Ba$_{2}$Te$_{3}$ (I4$_{1}$md) was studied in DFT-PBE, where its volume equals 39.8 Å³ per atom.
Within DFT-PBEsol, GaAlN$_{2}$ (P3m1) (-0.5% biaxial strain in the (0001) plane) is found to have a strain normal to the (0001) plane of 0.254 %.
WTeO$_{6}$ (P4/mmm) was studied in DFT (LDA) (remark: doubtful), where its hole mass (harmonic mean over directions) equals 1.423 m_e.
Within SevenNet-l3i5 (machine-learned potential), NaMn$_{2}$InSe$_{4}$ (I$\bar{4}$2m) is found to have a volume of 28.6 Å³ per atom.
MnP-type platinum monogermanide (Pnma) (+3.6% shear strain between [001] and [100]) was studied in DFT-PBE, where its mean distance to the nearest neighbour equals 2.508 Å, its shortest distance from Pt to its first shell of neighbours equals 2.478 Å and its longest distance from Pt to its first shell of neighbours equals 3.042 Å.
RuCo$_{3}$Si$_{8}$ (C2/m) was studied in MACE-MPA-0 (machine-learned potential), where its shear modulus (Hill average) equals 36.62 GPa, its Young's modulus (Hill average) equals 102.7 GPa, its Poisson's ratio (Hill average) equals 0.402, its longitudinal speed of sound in a polycrystal equals 6.586 km/s, its transverse speed of sound in a polycrystal equals 2.664 km/s and its elastic Debye temperature equals 377.4 K.
Within rigid-ion Morse (force field), BaCaTi$_{2}$O$_{6}$ (P4/mmm) (+1% uniaxial strain along [110]) is found to have an energy relative to the unstrained cell of 0.951 meV/atom and a uniaxial stress, positive in tension of 2.506 GPa.
Within LAK, Pb$_{3}$HfTi$_{2}$O$_{9}$ (Cm) is found to have a hole mass (harmonic mean over directions) of 0.573 m_e.